Calculated properties

At the HSE06 level, two-layer pseudowollastonite (CaSiO3) (C2/c, monoclinic) shows a theoretical band gap of 6.55 eV.
According to HSE06, orthorhombic BaGaF5 (P212121, orthorhombic) has a theoretical smallest direct gap of 8.54 eV and a bandgap calculated with spin–orbit coupling (SOC) of 8.52 eV.
At the HSE06 level, monoclinic CsCrO3Cl (P21/c, monoclinic) shows a theoretical smallest direct gap of 4.41 eV.
According to r2SCAN, the (001) surface plane of monoclinic Y3Pt4Ge6 (P21/m, monoclinic) (remark: on (001), with the saddle 0.03 eV below the gas) has a dissociative adsorption barrier of gas-phase H2 (r2SCAN) of 0 eV.
According to r2SCAN+D4, orthorhombic NbWS4 (Pmmn, orthorhombic) has a shear modulus of 33 GPa and a Young's modulus of elasticity of 82 GPa.
According to r2SCAN+U, the (100) surface plane of cubic TiV2O7 (Pa-3, cubic) has an adsorption energy of atomic hydrogen on a surface anion of -0.42 eV.
According to PBEsol, monoclinic Hf5MoN6 (C2/m, monoclinic) has a magnetization M of 0.00 μ_B/atom.
At the r2SCAN level, the (0001) surface of Na2Mg5InSn2 (P63/mmc) shows a workfunction of 2.62 eV.
At the r2SCAN+U level, Ca4MnO5 (R-3m) shows a formation energy from the elements of -3.01 eV atom⁻¹.
According to r2SCAN, the (110) surface plane of cubic Cu3Mn4ThO12 (Im-3, cubic) has a r²SCAN ΔE_ads(O) of 1.256 eV, a r²SCAN adsorption energy of OOH of 2.79 eV and a difference in adsorption energy (O minus OOH) at the r2SCAN level of -1.53 eV.
At the r2SCAN+rVV10 level, monoclinic Sc4C2Cl5 (C2/m, monoclinic) shows a shear modulus of 27 GPa and a Young's modulus of elasticity of 68 GPa.
At the r2SCAN+rVV10 level, the (100) surface plane of cubic Ti3Hg3O (Fd-3m, cubic) (remark: perhaps lowered by a distortion) shows a specific surface energy of 0.92 J/m^2.
According to r2SCAN, hexagonal BaNi3Si2 (P63/mmc, hexagonal) has a shear modulus of 39 GPa and a Young's modulus of elasticity of 103 GPa.
According to r2SCAN+rVV10, monoclinic Pd7Se2 (P21/c, monoclinic) has a formation energy from the elements of -0.18 eV atom⁻¹.
According to r2SCANh, monoclinic La7InAl7ZrO24 (Cm, monoclinic) has a theoretical band gap of 2.01 eV.
At the r2SCAN level, tetragonal Zn5TeS4 (I-4m2, tetragonal) shows an optical dielectric constant calculated with r2SCAN of 5.98.
According to r2SCAN, orthorhombic FeSiB (Cmcm, orthorhombic) has a shear modulus of 88 GPa and a Young's modulus of elasticity of 223 GPa.
According to HSE06, trigonal Ge2Sb2Se5 (P-3m1, trigonal) has a theoretical smallest direct gap of 0.51 eV and a bandgap calculated with spin–orbit coupling (SOC) of 0.44 eV.
At the r2SCAN level, a dilute Co impurity in hexagonal Nb5Si3 (P63/mcm, hexagonal) shows a cobalt heat of solution of 0.48 eV, a heat of solution of cobalt at its solubility limit of 0.92 eV and a change in crystal volume on incorporating a single cobalt impurity of -1.7 Å3.
At the r2SCAN, against HSE06's band edges level, K_Ca in orthorhombic CaO3 (Aea2, orthorhombic) shows an energy separation between the deepest defect level and the nearest band edge of 1.36 eV and a defect acceptor level above the valence band edge of 1.36 eV.
At the DD-RSH-CAM with spin-orbit coupling level, rhombohedral SbSiTe3 (R-3, rhombohedral) shows a theoretical bandgap difference (lowest direct − fundamental, DD-RSH-CAM) of 0.00 eV.
At the the study of adsorption in HSE06+D4 (starting from r2SCAN+rVV10's structures) level, the (0001) surface plane of rhombohedral Sb2Se2S (R-3m, rhombohedral) shows an E_ads of CO (HSE06+D4) of -0.11 eV.
At the r2SCAN level, the (120) surface plane of orthorhombic Y2Pd5Zn5 (Pmmm, orthorhombic) shows a specific surface energy of 1.30 J/m^2.
At the r2SCAN+U+rVV10 level, spinel CoGa2O4 shows a magnetization M of 0.00 μ_B/atom.
At the r2SCANh level, tetragonal SrTe2 (I4/mcm, tetragonal) shows a magnetization M of 0.00 μ_B/atom.
At the a calculation of effective masses (r2SCAN on HSE06's structure, without spin-orbit coupling) level, MgZnS2 (P-4m2) shows a smallest principal value of the conduction-band effective mass tensor of 0.24 m₀, a m*_e along the heaviest axis of 0.26 m₀, an electron effective mass for density of states calculations of 0.24 m₀, an energy separation to the next conduction band at the CBM of 0.81 eV, a minimum energy separation to the next conduction band for states near the CBM of 0.77 eV and an energy of the lowest opposite-spin conduction state above the conduction band minimum of 0.00 eV.
At the HSE06 level, LaIn3S6 (P21/m) shows a theoretical smallest direct gap of 2.05 eV.
At the r2SCAN, from the elastic constants level, orthorhombic Y4ZrN5 (Immm, orthorhombic) shows a compressional wave speed in the polycrystal of 7.80 km/s, a transverse elastic wave velocity v_t of the polycrystalline material of 4.77 km/s and an elastic Debye temperature of 650 K.
According to rev-vdW-DF2, BiS2 (C2/m) has a volume per atom of 24.0 Å3/atom.
At the r2SCAN level, tetragonal Nb5In2 (I4/mmm, tetragonal) shows a Wulff-shape surface energy Σγ_hkl A_hkl/ΣA_hkl of 1.93 J/m^2, a relative area of the most exposed facet family in the Wulff construction of 24 %, an equilibrium crystal shape (ECS) flatness of 1.13, an equilibrium crystal shape (ECS) elongation of 1, a particle sphericity from the Wulff construction of 0.95 and a formation energy of a 5 nm nanoparticle of 0.222 eV atom⁻¹.
According to r2SCAN, TiW (Fd-3m) has a magnetization M of 0.42 μ_B/atom.
At the r2SCAN+rVV10 level, monoclinic Cs3AlTe3 (P21/c, monoclinic) shows a magnetization M of 0.00 μ_B/atom.